{"compound": "orthorhombic potassium thallium bromide K2TlBr3(100)", "space_group": "No. 71", "system": "t_film = 9.3 Å", "method": "SCAN+rVV10", "remark": "doubtful: it includes the strain energy of another functional's geometry", "surface energy γ [J/m²]": 0.27}
{"compound": "orthorhombic FePt3Cu2 intermetallic", "space_group": "No. 65", "system": "(010) surface, t_film = 5.8 Å", "method": "WC", "remark": "doubtful: it includes the strain energy of another functional's geometry", "surface energy γ [J/m²]": 2.35}
{"compound": "monoclinic Hf4NO(110)", "space_group": "No. 14", "system": "t_film = 9.3 Å", "method": "r2SCAN", "surface energy γ [J/m²]": 2.37}
{"compound": "Zr5NiZn4", "space_group": "P4/mmm", "system": "(101) surface, 9.6 Å film", "method": "r²SCAN+rVV10", "surface energy γ [J/m²]": 2.10}
{"compound": "monoclinic ZrPd6Au2 intermetallic", "space_group": "No. 12", "system": "(100) surface, t_film = 8.4 Å", "method": "PBEsol", "surface energy γ [J/m²]": 1.81}
{"compound": "hexagonal zinc tungsten nitride ZnWN2(11-20)", "space_group": "No. 194", "system": "t_film = 4.3 Å", "method": "HSE06", "surface energy γ [J/m²]": 2.69}
{"compound": "D019 Ni3Sn(10-10)", "system": "t_film = 13.6 Å", "method": "HSE03", "remark": "doubtful: it includes the strain energy of another functional's geometry", "surface energy γ [J/m²]": 1.50}
{"compound": "rock-salt CrN", "space_group": "Fm-3m", "system": "(001) surface, 18.2 Å film", "method": "r²SCAN+rVV10", "remark": "not the ground state; doubtful: it includes the strain energy of another functional's geometry", "surface energy γ [J/m²]": 1.86}
{"compound": "rhombohedral CoCu2Al intermetallic", "space_group": "No. 160", "system": "(11-20) surface, t_film = 7.8 Å", "method": "PBEsol", "surface energy γ [J/m²]": 1.75}
{"compound": "tetragonal Ag2AlBO4(100)", "space_group": "No. 82", "system": "t_film = 12.0 Å", "method": "PBEsol", "surface energy γ [J/m²]": 1.41}
{"compound": "Sc2RuCo", "space_group": "Fm-3m", "system": "(110) surface, 8.8 Å film", "method": "PBEsol", "surface energy γ [J/m²]": 2.12}
{"compound": "SrO2", "space_group": "Immm", "system": "(100) surface, 18.9 Å film", "method": "PBEsol+D3(BJ)", "remark": "doubtful: it includes the strain energy of another functional's geometry", "surface energy γ [J/m²]": 1.07}
{"compound": "L21 NbCo2Al(110)", "system": "t_film = 6.3 Å", "method": "HSE12s", "remark": "doubtful: it includes the strain energy of another functional's geometry", "surface energy γ [J/m²]": 2.61}
{"compound": "L21 HfNi2Ga(110)", "system": "t_film = 8.5 Å", "method": "PBEsol", "surface energy γ [J/m²]": 1.88}
{"compound": "orthorhombic RhCoCuAl3 intermetallic", "space_group": "No. 38", "system": "(010) surface, t_film = 4.1 Å", "method": "PBEsol", "surface energy γ [J/m²]": 1.82}
{"compound": "monoclinic thallium copper hafnium selenide Tl2Cu2HfSe4(010)", "space_group": "No. 12", "system": "t_film = 7.7 Å", "method": "PET-OMAD-S (machine-learned potential)", "surface energy γ [J/m²]": 0.42}
{"compound": "Mo2N3", "space_group": "Cm", "system": "(010) surface, 4.3 Å film", "method": "PBEsol", "surface energy γ [J/m²]": 2.59}
{"compound": "trigonal RhPd2In6 intermetallic", "space_group": "No. 164", "system": "(11-20) surface, t_film = 8.9 Å", "method": "HSE06", "remark": "doubtful: it includes the strain energy of another functional's geometry", "surface energy γ [J/m²]": 0.90}
{"compound": "rhombohedral Ti4C3Bi(11-20)", "space_group": "No. 166", "system": "t_film = 6.3 Å", "method": "LDA", "remark": "doubtful: it includes the strain energy of another functional's geometry", "surface energy γ [J/m²]": 2.69}
{"compound": "monoclinic magnesium bismuth oxide MgBi2O4(010)", "space_group": "No. 12", "system": "t_film = 5.0 Å", "method": "SevenNet-0+D3(BJ) (machine-learned potential)", "surface energy γ [J/m²]": 1.20}
{"compound": "orthorhombic calcium silver antimonide CaAgSb(010)", "space_group": "No. 62", "system": "t_film = 6.8 Å", "method": "PBEsol", "surface energy γ [J/m²]": 0.84}
{"compound": "tetragonal lead hafnium ruthenium oxide Pb2HfRuO6(100)", "space_group": "No. 87", "system": "t_film = 11.3 Å", "method": "r2SCAN", "surface energy γ [J/m²]": 1.22}
{"compound": "tetragonal SrAg2Zn2 intermetallic", "space_group": "No. 129", "system": "(100) surface, t_film = 4.5 Å", "method": "HISS", "remark": "doubtful: it includes the strain energy of another functional's geometry", "surface energy γ [J/m²]": 0.70}
{"compound": "orthorhombic MoCo3 intermetallic", "space_group": "No. 59", "system": "(100) surface, t_film = 8.0 Å", "method": "EAM (force field)", "surface energy γ [J/m²]": 1.82}